Compound; Space group; Functional; Formation energy per atom [eV atom⁻¹]
monoclinic Sc6As2PSe3; C2/m; PET-OMat-S (machine-learned potential); -1.55